Computed values

Task: estimate the r²SCAN+rVV10 result for monoclinic TiSeS (P2₁/m).
Answer: ρλ product along the least favorable axis 737 ×10⁻¹⁶ Ω m²